Rh substituting for one Si atom at a depth of 3.1 Å in Si-terminated PtSi(011), axis convention b < a < c by RPBE on rescaled rev-vdW-DF2 geometries (remark: the same calculation in rev-vdW-DF2 missed its lab check on pure metals) => substitution energy E_sub (Rh on the Si site, elemental solid reference states) 1.27 eV, solute segregation energy (zero at the corresponding site 5.1 Å deep, negative where this site is more stable) -0.24 eV
Al(N(CH3)2)3 adsorbed on Al-terminated RuAl(100) precovered with 6.2 CO per nm², in-plane cell area 1.61 nm² by r2SCAN+rVV10//rev-vdW-DF2 (remark: the same calculation in rev-vdW-DF2 missed its lab check on clean surfaces; an adsorbed state may be short-lived) => surface binding energy of the adsorbate, Eb (negative if bound) -0.70 eV
ordered Hf₀.₅Zr₀.₅O₂ (Pc), N–Al defect pair (N(O)–Al(Zr)), polar orthorhombic phase, Hf and Zr in alternate (001) planes, charge +1, spin 1/2, on the O site with 1 Hf and 2 Zr at a mean 2.11 Å, about C1 symmetry, nucleus: Al with 4 O at 1.81 to 2.01 Å and 1 N at 1.93 Å, part of the defect, 1.93 Å from the atom with the most spin by hybrid DFT (HSE06) => ²⁷Al quadrupolar coupling constant -9.75 MHz, ηQ 0.46, N↑ − N↓ in the atom's Voronoi cell -0.005 electrons, atomic s spin population ρs (PAW sphere) -0.004 electrons, p-projected spin magnetization within the atom's PAW sphere -0.004 electrons
decomposition of CHC* to C2* + H* on Ru/Si-terminated RuSi(110) in the CsCl structure type, preloaded with 14.4 Si/nm², in-plane cell area 0.97 nm² by r2SCAN+rVV10//rev-vdW-DF2 (remark: the same calculation in rev-vdW-DF2 missed its lab check on clean surfaces' barriers; an adsorbed state may be short-lived; the barrier may be too high, as the path starts above the reactants' lowest state; the surface itself rearranges) => activation barrier relative to the adsorbed reactant 2.09 eV
3C-carborundum, Si self-interstitial, net spin moment: 0 μB for charge +4, 1 μB for charge +3 by hybrid DFT (HSE06) (remark: depends on the cell's size) => mass-weighted atomic displacement between the relaxed +4 and +3 charge states 0.32 amu^½ Å, maximum displacement of any atom between the q = +4 and q = +3 geometries 0.02 angstrom
ordered inverse spinel dizinc stannate (P4₁22), interstitial W by r2SCAN with HSE06 band edges (remark: a lower state may be missing; the guest may have taken a host atom's site; spin-orbit coupling matters here, and is left out; less sure for a partly filled d or f shell; an unsure finite-size correction; the host's gap may be too narrow) => (+6/+5) thermodynamic transition level above the valence band edge 0.85 eV, (+6/+5) thermodynamic transition level below the conduction band edge 2.42 eV
amorphous Cu₅₀Zr₅₀ with one Cu atom replaced by Nb, site-averaged by PBEsol on r2SCAN geometries (remark: not checked against measurements; a learned potential made the glass) => substitution energy relative to bulk Nb and bulk Cu 1.12 eV
vacuum-separated HfO₂ (101) slab containing 8 cation planes and constructed from the non-centrosymmetric orthorhombic structure (space group Pca2_1), polar axis along c, under -1.5% biaxial strain, clean surfaces by r2SCAN+rVV10 (remark: not checked against measurements; it may have no barrier to the lower form; only metastable) => cation sublattice layer spacing L7–L8 (L1 at the positive face of the polarization P) 1.656 angstrom
ordered AlSb₀.₇₅As₀.₂₅ (P4̄3m), interstitial Mn, ordered alloy, chemical potentials referenced to the elemental phases by r2SCAN+rVV10 with HSE06 band edges (remark: a lower state may be missing; not checked against measurements) => ΔHf (EF = E_VBM + Eg/2) 1.18 eV, equilibrium charge state for a mid-gap Fermi level 2 e
bare tetragonal SrTiO3(001), SrO-ended, ordered monolayer of the carboxylic acid C5H10O2 (R-COOH → RCOO* + H*, R = butyl, H* on a surface anion) by r2SCAN+rVV10 on rev-vdW-DF2 geometries (remark: this kind of calculation missed its lab check) => coverage Γ with the lowest energy per adsorbed molecule (3.3 or 4.95) 3.30 molecules/nm²
gas-phase oxidative addition MoHCp(CO)2 + CH4 → MoH2(CH3)Cp(CO)2 by ωB97X-D3(BJ) => entropy change from separated reactants to the transition state on the singlet potential energy surface at 298 K and 1 bar -147.1 J/(mol K), zero-point energy correction to the activation enthalpy from separated reactants (singlet pathway) -0.1 kJ mol⁻¹
the aqueous equilibrium [In(H2O)6]³⁺ + CN⁻ ⇌ [In(CN)(H2O)5]²⁺ + H2O, ligand, in any protonation state: cyanide by r2SCAN-D4/SMD//B3LYP-D4 with no outer waters (remark: the same calculation in ωB97M-V/SMD missed its lab check; the method's mean absolute error on like measurements is 10.1 log units) => log10 of the complex formation constant at 25 °C 15.9
oxygen-vacancy–hydrogen complex near the interface of an amorphous Al₂O₃ film on amorphous In₃GaZn₂O₈, depth in a-Al₂O₃ = 5.2 Å, relative to interface 1 by HISS (remark: one site in one model; the defect moves or rebonds away from this site; a lower state of another sort isn't counted; a lower structure may be missing; the passivant doesn't stay bonded at the defect; includes a wider rearrangement of the stack; not checked against measurements) => E_bind of H (isolated-atom reference, positive = stable against loss of the atom), EF at the amorphous In₃GaZn₂O₈ CBM 2.84 eV
LuPdGe (Imm2), crystal structure from r2SCAN, cell edges a, c, b in order of increasing length by DFT (PBEsol) => ballistic-limit conductance per cross-sectional area, current crossing the (111) plane 0.363 ×10¹⁵ S/m²
diamond cubic Si (Fd-3m), S on Si's site next to Se on Si's site, charge +1, spin 1/2, about C3v symmetry, nucleus: Si with 4 Si at 2.35 to 2.37 Å, 5.9 Å from the atom with the most spin, mean of 6 alike by r2SCAN on HSE06 geometries (remark: probably depends on the cell's size; sensitive to the k-mesh; the isotropic part lacks core polarization) => Fermi-contact hyperfine coupling a for silicon-29 -10.8 MHz, anisotropic part b of the silicon-29 hyperfine interaction (where A∥ = a + 2b) -0.41 MHz
the reaction CH3NCHC(CH2)O* → CH3NCH* + CH2CO* on Ni/Si-terminated NiSi(010) (axes b < a < c) by RPBE//rev-vdW-DF2 => activation barrier relative to the adsorbed reactant 1.15 eV
diffusion of the pair of substitutional Ag and a vacancy on Si sites along the (211) twin boundary in C11b MoSi2 by DFT (r2SCAN) (remark: not checked against measurements) => migration activation energy Ea,m parallel to [12̄0] 2.38 eV, migration activation energy Ea,m parallel to [215̄] 2.38 eV, lowest-direction migration energy relative to bulk 1.48 eV
RhAl (Pm-3m), Ru on Al's site, rich limits set by the pure elements or spontaneous vacancies, ignoring other compounds by DFT (r2SCAN) (remark: not checked against measurements) => Ru impurity formation energy in the Rh-rich limit, referenced to bulk Ru 1.55 eV, Ru impurity formation energy in the Al-rich limit, referenced to bulk Ru 3.34 eV
gas-phase abstraction pathway from SiCl₄ + GeH₃ to SiCl₃ + GeH₃Cl by ωB97M-V//ωB97X-D3(BJ) (remark: this method missed its lab check on activation energies) => enthalpic barrier at 298 K from infinitely separated reactants along the doublet reaction path 90.1 kJ mol⁻¹
Zr₂Al₂O₇ glass, reaction Zr-O + NH3 → Zr-NH2 + H-O of one molecule with one Zr-O bond, one scissile bond of 2.17 Å picked for a low-energy TS, attacked Zr centre bearing 7 O, departing O bearing 1 Al and 2 Zr at 99° and 138° to the scissile bond by rev-vdW-DF2 on r2SCAN+rVV10 geometries (remark: the same calculation in r2SCAN+rVV10 missed its lab check on reaction energies; a learned potential made the glass; other bonds change too; the search is unsure in glasses with a metal; the attacked bond doesn't fully break) => reaction energy relative to the gas-phase molecule and the pristine glass (negative = exothermic) 0.93 eV
C-doped Pca2₁ ZrO₂ with C substituting on 1.56% of the anion sublattice and compensating O vacancies on 1.56% of O sites, σ = 0, Zr₃₂CO₆₂ simulation cell, monodomain, direction 1 = longest axis, direction 3 = +P defined from the fluorite structure by DFT (r2SCAN) (remark: not checked against measurements) => piezoelectric coefficient d33 -0.8 pm/V, piezoelectric coefficient d31 -3.2 pm/V, piezoelectric coefficient d32 -2.6 pm/V, piezoelectric coefficient d15 -2.4 pm/V, piezoelectric coefficient d24 11.4 pm/V, piezoelectric strain coefficient d33,f of a laterally clamped film, along c -2.56 pm/V
O vacancy near the interface of SiO₂ on Si₀.₇₅Ge₀.₂₅(001) strained to Si, depth in a-SiO₂ = 0.4 Å, relative to interface 1 by HISS (remark: one site in one model; one charge is only metastable; the same calculation in HSE06 missed its lab check) => ε(+2/0) − E_VBM, Si₀.₇₅Ge₀.₂₅ -1.27 eV, ε(+1/0) − E_VBM, Si₀.₇₅Ge₀.₂₅ -2.60 eV
gaseous AlMe3(PH3), name: trimethyl(phosphine)aluminium by binary-encounter-Bethe (BEB) theory on G0W0 levels//ωB97X-D3(BJ) (remark: this method missed its lab check) => maximum total electron-impact ionization cross section 18.8 Å²
gaseous HfHCl3, name: trichlorohydridohafnium by binary-encounter-Bethe (BEB) theory on G0W0 levels//ωB97X-D3(BJ) (remark: not checked against measurements) => Maxwellian electron-impact ionization rate coefficient at Te = 2 eV 2.2e-16 m³/s, Maxwellian electron-impact ionization rate coefficient at Te = 3 eV 2.4e-15 m³/s, Maxwellian electron-impact ionization rate coefficient at Te = 5 eV 1.8e-14 m³/s, Maxwellian electron-impact ionization rate coefficient at Te = 10 eV 1e-13 m³/s
H_i near the a-ZrO₂/a-Al₂O₃ interface, 1.9 Å inside a-ZrO₂ from interface 2, coordinated by 1 O (q = +1) or 2 Zr (q = -1) by hybrid DFT (HSE06) (remark: one site in one model; a metastable level; the H stays a proton, with its electrons on the stack's own atoms; this method missed its lab check; includes rebonding) => energy of the vertical -1 → 0 charge transition level measured from the valence band edge of amorphous ZrO₂ 0.23 eV, E_rel (q: -1 → 0, after the vertical transition) 3.33 eV, ΔQ between the relaxed geometries of charge states 0 and -1 10.5 amu^½ Å
amorphous In-Ga-Zn-O (In:Ga:Zn = 3:1:1), Ga atom (bonded to 5 O; 2.43 Å from the defect) at interstitial H (charge -1; as a hydroxyl; nearest metals Ga at 2.4 Å, In at 2.5 Å, In at 2.6 Å, Ga at 2.9 Å and In at 3.1 Å) by DFT (r2SCAN) (remark: such values missed their lab check; a learned potential made the glass; it may ionize in a larger cell; metals trap two of the electrons, and in HSE06 such forms are almost never as stable as charge +1; includes a lasting rearrangement of the glass) => quadrupole interaction constant C_Q of the ⁷¹Ga nucleus 13.4 MHz, asymmetry parameter η of the electric field gradient tensor 0.48
iridium monosilicide (Pnma), V(Ir) migration, self-diffusion, b the shortest and c the longest axis, chemical-potential range limited by precipitation of the pure elements or by vacancies forming spontaneously, without other compounds as competing phases by RPBE on r2SCAN geometries (remark: the same calculation in r2SCAN missed its lab check; an upper bound; diffusion in real samples may be far faster) => activation energy of diffusion with equilibrium vacancies, Ir-rich 4.30 eV, activation energy of diffusion with equilibrium vacancies, Si-rich 2.97 eV
clean Si(001)-2×1 with +3.0% in-plane biaxial strain, neutral Bi atom on Si's site, A = 2.51 nm² per surface cell by HSE06-D3(BJ)//r2SCAN+rVV10 (remark: r2SCAN+rVV10 missed its lab check; a bare dimer is flat rather than buckled in some state; a structure isn't fully relaxed; includes a rearrangement of the surface; its electronic state is in doubt; on this stretched face a flat dimer may be lower; the reference has a trapped carrier, so it depends on that one's depth) => segregation energy from layer 9 to layer 3 (beneath a dimer row), negative if favorable 0.05 eV
a-Ga-Zn-O (cation ratio Ga:Zn = 5:1), O atom (bonded to 2 Ga and 2 Zn; 3.17 Å from the defect) at an O vacancy holding one H (charge -1; as H on metal; the missing O was bonded to 3 Ga; nearest metals Ga at 1.6 Å, Ga at 1.7 Å, Ga at 2.2 Å, Ga at 3.2 Å and Ga at 3.3 Å) by LAK on r2SCAN geometries (remark: such values missed their lab check; a learned potential made the glass; metals trap two of the electrons; the sign means little, as η is near 1) => oxygen-17 quadrupolar coupling C_Q -2.58 MHz
amorphous InGaZnO₄ with a surface OH density of 6.9 nm⁻², band of the Ga-O stretch of O bonded to Ga and Si (mixed with the antisymmetric Si-O stretch of O bonded to Ga and Si; the higher in wavenumber of 2 such; one mode per cell) at the reacting site after the step O-H* + O-SiMe2(NMe2)* → (O)2SiMe2* + HNMe2 (earlier: SiMe2(NMe2)2 binds at O-H and loses NMe2 as HNMe2), in-plane cell area of 1.2 nm² by r2SCAN+rVV10 (remark: not checked against measurements; one small patch, and a learned potential made the glass; the product may have lower forms) => IR intensity per cell from the dynamic dipole normal to the surface 2.2 km/mol
α-cristobalite SiO₂(101) surface with 4.9 single silanol groups/nm², reaction O-H* + B(OiPr)3 → O-B(OiPr)2* + iPrOH (first ligand exchange), in-plane supercell area of 1.63 nm² by r2SCAN+rVV10 => ε_HOMO of the product slab relative to the vacuum level after removal of any volatile product -7.11 eV, lowest unoccupied orbital energy of the slab on the vacuum scale after the step, once any gaseous product has left -1.22 eV, shift in the cell's dipole toward the vacuum after the step and purge of any gaseous product, referenced to the pre-step surface 0.33 e Å
CH₄(ads) → CH₃(ads) + H(ads) on Si-terminated NbSi₂(101̄2) at a CH₃ precoverage of 7.8 nm⁻², in-plane cell area 1.53 nm² by rev-vdW-DF2 (remark: not checked against measurements; the surface itself rearranges; the layer rearranges into a higher form than its reference, and a lower one may exist; may include a further rebuilding of the surface) => reaction energy with each species adsorbed separately 0.43 eV